First-principles data

DFT-r2SCAN run on Al3 Ti1 in Pm-3m, No. 221, under 12 GPa pressure finished: frequency of the lowest Γ-point optical mode (negative values denote imaginary frequencies) = 308.3 1/cm
MACE-MPA-0 (machine-learned potential) run on WPtAu in P4/nmm finished: frequency of the lowest Γ-point optical mode (negative values denote imaginary frequencies) = 28.32 1/cm
r2SCAN+D3(BJ) run on F6 N1 O2 P1 in Cmmm, No. 65, under 1 GPa pressure finished: frequency of the lowest Γ-point optical mode (negative values denote imaginary frequencies) = 13.03 1/cm
DFT-PBEsol run on chalcopyrite CuInS2, under 1.5 GPa pressure finished: frequency of the lowest Γ-point optical mode (negative values denote imaginary frequencies) = 69.33 1/cm
DFT-r2SCAN run on Al2 Cd2 S6 Zn1 in P1, No. 1 finished: frequency of the lowest Γ-point optical mode (negative values denote imaginary frequencies) = 51.77 1/cm, average electronic part of the relative permittivity = 4.808, orientationally averaged refractive index in the long-wavelength limit = 2.193
rev-vdW-DF2 run on L12 Pt3Sn in Pm-3m, No. 221, ε_biax = +1% in the (001) plane finished: frequency of the lowest Γ-point optical mode (negative values denote imaginary frequencies) = 76.85 1/cm
DFT-r2SCAN run on Al1 In1 O6 W1 in P312, No. 149, ε_biax = +2% in the (10-10) plane finished: frequency of the lowest Γ-point optical mode (negative values denote imaginary frequencies) = 115.2 1/cm, average electronic part of the relative permittivity = 5.309, orientationally averaged refractive index in the long-wavelength limit = 2.304
PET-OMat-S (machine-learned potential) run on W2IrNi in Pmm2, -1.5% uniaxial strain along [100] finished: frequency of the lowest Γ-point optical mode (negative values denote imaginary frequencies) = 74.27 1/cm
DFT-PBEsol run on Ac1 Cs1 Se1 Te1 in R3m, No. 160, uniaxially strained by +1% along [11-20] finished: frequency of the lowest Γ-point optical mode (negative values denote imaginary frequencies) = 46.46 1/cm, average electronic part of the relative permittivity = 5.529, orientationally averaged refractive index in the long-wavelength limit = 2.351
DFT-r2SCAN run on Au2 Cu1 in Immm, No. 71, at the lattice parameters of Au2Ag finished: frequency of the lowest Γ-point optical mode (negative values denote imaginary frequencies) = 45.78 1/cm
DFT-r2SCAN run on Se1 Sr3 Te2 in P-3m1, No. 164 finished: frequency of the lowest Γ-point optical mode (negative values denote imaginary frequencies) = 65.94 1/cm, orientation-averaged phonon thermal conductivity at 300 K = 5.850 W/m-K, phonon thermal conductivity κph in the plane normal to c at 300 K = 5.599 W/m-K, lattice thermal conductivity in the c direction at 300 K = 6.353 W/m-K, isotopically pure lattice thermal conductivity κ_pure at 300 K, averaged over x, y and z = 6.026 W/m-K
DFT-r2SCAN run on Cs4 Cu1 K1 O2 Te1 in P4/mmm, No. 123 finished: frequency of the lowest Γ-point optical mode (negative values denote imaginary frequencies) = 21.76 1/cm